Calculated properties

YLaSbTe (space group R3m) was studied in r²SCAN+rVV10, where its unscreened free-carrier plasma energy ħω_p equals 4.13 eV, its energy of the lowest plasmon mode equals 1.29 eV, its width Δ(ħω) of the transparency band above the plasmon equals 0.20 eV, its solar-weighted absorptance of an optically thick sample equals 60 %, its daylight transmission at 10 nm thickness equals 51 % and its width of the hyperbolic region equals 0.00 eV.
Within DFT-r2SCAN, Sr4GeP (space group P4/mmm) is found to have an unscreened free-carrier plasma energy ħω_p of 2.30 eV, a minimum unscreened plasma energy over polarizations of 2.22 eV, an energy of the lowest plasmon mode of 0.82 eV, a width Δ(ħω) of the transparency band above the plasmon of 0.41 eV, a solar-weighted absorptance of an optically thick sample of 71 % and a daylight transmission at 10 nm thickness of 53 %.
Within r²SCAN+rVV10, BaSbI (space group Cmcm) is found to have an unscreened free-carrier plasma energy ħω_p of 4.35 eV, a minimum unscreened plasma energy over polarizations of 0.03 eV, an energy of the lowest plasmon mode of 2.33 eV, an interband absorption edge of 0.44 eV, a width Δ(ħω) of the transparency band above the plasmon of 0.00 eV and a solar-weighted absorptance of an optically thick sample of 49 %.
Within DFT-r2SCAN, LaNi2Cu (space group R-3m) is found to have an unscreened free-carrier plasma energy ħω_p of 3.37 eV, a minimum unscreened plasma energy over polarizations of 2.74 eV, an energy of the lowest plasmon mode of 10.11 eV, a plasmonic figure of merit −ε′/ε″ at 633 nm of 0.14, a solar-weighted absorptance of an optically thick sample of 40 % and a daylight transmission at 10 nm thickness of 22 %.
Within DFT-r2SCAN, the Ca-Mg compound Ca6Mg23 (space group Fm-3m) is found to have an unscreened free-carrier plasma energy ħω_p of 3.00 eV, an energy of the lowest plasmon mode of 10.18 eV, a plasmonic figure of merit −ε′/ε″ at 633 nm of 1.6, a solar-weighted absorptance of an optically thick sample of 19 %, a daylight transmission at 10 nm thickness of 31 % and a ⟨ε_2^inter⟩ (800–2500 nm) of 60.
Within DFT-r2SCAN, the Sr-Pt-Zn compound SrPt3Zn2 (space group P6/mmm) is found to have an unscreened free-carrier plasma energy ħω_p of 5.42 eV, a minimum unscreened plasma energy over polarizations of 3.90 eV, an energy of the lowest plasmon mode of 6.21 eV, a plasmonic figure of merit −ε′/ε″ at 633 nm of 0.06, a solar-weighted absorptance of an optically thick sample of 37 % and a daylight transmission at 10 nm thickness of 22 %.
Ta4Nb3Ru (space group P4/mmm) was studied in DFT-r2SCAN, where its unscreened free-carrier plasma energy ħω_p equals 6.33 eV, its minimum unscreened plasma energy over polarizations equals 4.14 eV, its energy of the lowest plasmon mode equals 21.94 eV, its plasmonic figure of merit −ε′/ε″ at 633 nm equals 0.33, its solar-weighted absorptance of an optically thick sample equals 33 % and its daylight transmission at 10 nm thickness equals 21 %.
the Y-Ni-Pt-Al compound Y2NiPtAl4 (space group Amm2) was studied in DFT-r2SCAN, where its unscreened free-carrier plasma energy ħω_p equals 3.90 eV, its minimum unscreened plasma energy over polarizations equals 2.87 eV, its energy of the lowest plasmon mode equals 15.32 eV, its plasmonic figure of merit −ε′/ε″ at 633 nm equals 0.07, its solar-weighted absorptance of an optically thick sample equals 45 % and its daylight transmission at 10 nm thickness equals 24 %.
Within DFT-r2SCAN, the Hf-Pt-In compound HfPt9In2 (space group P4/mmm) is found to have an unscreened free-carrier plasma energy ħω_p of 3.63 eV, a minimum unscreened plasma energy over polarizations of 3.45 eV, an energy of the lowest plasmon mode of 23.17 eV, a solar-weighted absorptance of an optically thick sample of 41 %, a daylight transmission at 10 nm thickness of 11 % and a width of the hyperbolic region of 0.00 eV.
Hf2CoZn (space group P4/mmm) was studied in DFT-r2SCAN, where its unscreened free-carrier plasma energy ħω_p equals 2.51 eV, its minimum unscreened plasma energy over polarizations equals 1.87 eV, its energy of the lowest plasmon mode equals 15.43 eV, its solar-weighted absorptance of an optically thick sample equals 48 %, its daylight transmission at 10 nm thickness equals 23 % and its width of the hyperbolic region equals 0.00 eV.
Within DFT-r2SCAN, the Y-Pd-Zn compound YPdZn2 (space group Cmcm) is found to have an unscreened free-carrier plasma energy ħω_p of 4.57 eV, a minimum unscreened plasma energy over polarizations of 3.53 eV, an energy of the lowest plasmon mode of 4.79 eV, a width Δ(ħω) of the transparency band above the plasmon of 0.00 eV, a plasmonic figure of merit −ε′/ε″ at 633 nm of 0.66 and a solar-weighted absorptance of an optically thick sample of 34 %.
Within DFT-r2SCAN, the yttrium manganese copper germanide YMnCuGe2 (space group I-4m2) is found to have an unscreened free-carrier plasma energy ħω_p of 3.79 eV, a minimum unscreened plasma energy over polarizations of 3.65 eV, an energy of the lowest plasmon mode of 15.91 eV, a solar-weighted absorptance of an optically thick sample of 49 %, a daylight transmission at 10 nm thickness of 29 % and a width of the hyperbolic region of 0.00 eV.
MgCuAl4 (space group Cmcm) was studied in DFT-r2SCAN, where its unscreened free-carrier plasma energy ħω_p equals 6.08 eV, its minimum unscreened plasma energy over polarizations equals 4.93 eV, its energy of the lowest plasmon mode equals 14.98 eV, its plasmonic figure of merit −ε′/ε″ at 633 nm equals 0.42, its solar-weighted absorptance of an optically thick sample equals 24 % and its daylight transmission at 10 nm thickness equals 9 %.
Within DFT-r2SCAN, MgIr4Ga3 (space group R-3m) is found to have an unscreened free-carrier plasma energy ħω_p of 5.36 eV, a minimum unscreened plasma energy over polarizations of 5.02 eV, an energy of the lowest plasmon mode of 19.81 eV, a solar-weighted absorptance of an optically thick sample of 46 %, a daylight transmission at 10 nm thickness of 29 % and a width of the hyperbolic region of 0.00 eV.
Within DFT-r2SCAN, the Sr-Mg-Ag compound SrMg2Ag2 (space group I4/mmm) is found to have an unscreened free-carrier plasma energy ħω_p of 5.51 eV, a minimum unscreened plasma energy over polarizations of 5.04 eV, an energy of the lowest plasmon mode of 8.33 eV, a plasmonic figure of merit −ε′/ε″ at 633 nm of 3.1, a solar-weighted absorptance of an optically thick sample of 16 % and a daylight transmission at 10 nm thickness of 49 %.
the Nb-V-W compound Nb3V2W2 (space group C2/m) was studied in DFT-r2SCAN, where its unscreened free-carrier plasma energy ħω_p equals 6.20 eV, its minimum unscreened plasma energy over polarizations equals 5.02 eV, its energy of the lowest plasmon mode equals 22.38 eV, its plasmonic figure of merit −ε′/ε″ at 633 nm equals 0.11, its solar-weighted absorptance of an optically thick sample equals 34 % and its daylight transmission at 10 nm thickness equals 18 %.
the niobium vanadium boride NbVB4 (space group P6/mmm) was studied in DFT-r2SCAN, where its unscreened free-carrier plasma energy ħω_p equals 6.60 eV, its minimum unscreened plasma energy over polarizations equals 6.49 eV, its plasmonic figure of merit −ε′/ε″ at 633 nm equals 0.84, its solar-weighted absorptance of an optically thick sample equals 31 %, its daylight transmission at 10 nm thickness equals 30 % and its width of the hyperbolic region equals 0.00 eV.
the Pt-Zr-In compound Pt2ZrIn (space group P63/mmc) was studied in DFT-r2SCAN, where its unscreened free-carrier plasma energy ħω_p equals 4.43 eV, its minimum unscreened plasma energy over polarizations equals 3.68 eV, its energy of the lowest plasmon mode equals 12.73 eV, its solar-weighted absorptance of an optically thick sample equals 51 %, its daylight transmission at 10 nm thickness equals 28 % and its width of the hyperbolic region equals 0.00 eV.
the Ba-Au-Sn compound BaAu4Sn6 (space group P-6m2) was studied in DFT-r2SCAN, where its unscreened free-carrier plasma energy ħω_p equals 4.18 eV, its minimum unscreened plasma energy over polarizations equals 4.02 eV, its energy of the lowest plasmon mode equals 12.03 eV, its plasmonic figure of merit −ε′/ε″ at 633 nm equals 0.56, its solar-weighted absorptance of an optically thick sample equals 26 % and its daylight transmission at 10 nm thickness equals 17 %.
Within r²SCAN+rVV10, the cobalt platinum telluride Co3PtTe8 (space group C2/m) is found to have an unscreened free-carrier plasma energy ħω_p of 4.03 eV, a minimum unscreened plasma energy over polarizations of 2.96 eV, an energy of the lowest plasmon mode of 18.81 eV, a solar-weighted absorptance of an optically thick sample of 45 %, a daylight transmission at 10 nm thickness of 23 % and a width of the hyperbolic region of 0.00 eV.
the barium rhodium boride Ba3Rh8B6 (space group Fmmm) was studied in DFT-r2SCAN, where its unscreened free-carrier plasma energy ħω_p equals 2.85 eV, its minimum unscreened plasma energy over polarizations equals 2.55 eV, its energy of the lowest plasmon mode equals 12.80 eV, its solar-weighted absorptance of an optically thick sample equals 50 %, its daylight transmission at 10 nm thickness equals 30 % and its width of the hyperbolic region equals 0.00 eV.
Within DFT-r2SCAN, Y2ScRh4Ge3 (space group P-4m2) is found to have an unscreened free-carrier plasma energy ħω_p of 3.41 eV, a minimum unscreened plasma energy over polarizations of 3.03 eV, an energy of the lowest plasmon mode of 15.04 eV, a solar-weighted absorptance of an optically thick sample of 47 %, a daylight transmission at 10 nm thickness of 26 % and a width of the hyperbolic region of 0.00 eV.
Within DFT-r2SCAN, LaPd2Si3 (space group I4/mmm) is found to have an unscreened free-carrier plasma energy ħω_p of 4.19 eV, a minimum unscreened plasma energy over polarizations of 2.59 eV, an energy of the lowest plasmon mode of 14.97 eV, a plasmonic figure of merit −ε′/ε″ at 633 nm of 0.04, a solar-weighted absorptance of an optically thick sample of 43 % and a daylight transmission at 10 nm thickness of 33 %.
Within DFT-r2SCAN, the lanthanum magnesium copper germanide LaMg2Cu2Ge2 (space group R-3m) is found to have an unscreened free-carrier plasma energy ħω_p of 3.71 eV, an energy of the lowest plasmon mode of 14.07 eV, a solar-weighted absorptance of an optically thick sample of 52 %, a daylight transmission at 10 nm thickness of 31 %, a width of the hyperbolic region of 0.00 eV and a ⟨ε_2^inter⟩ (800–2500 nm) of 13.